Calculations on the (110) surface of ScNbGa2 (P4/mmm) (4.1 Å film) with DFT-PBE (remark: doubtful: it includes the strain energy of another functional's geometry) yield a surface energy γ of 1.12 J m-2.
With DFT (LDA), we obtain for orthorhombic AlAs3BIn(100) surface (Imm2, orthorhombic) (9.6 Å film) (remark: doubtful: it includes the strain energy of another functional's geometry) a surface energy γ of 0.69 J m-2.
With WC, we obtain for a sheet of SnCdO2 (remark: doubtful) an E_vac − E_VBM of 4.96 eV.
With DFT-PBEsol, we obtain for a neutral C-on-N antisite defect in trigonal CNNb2 (P-3m1, trigonal) (36-atom cell) an average outward movement of the atoms coordinating the defect site of -0.008 angstrom and a maximum host-atom displacement of 0.018 angstrom.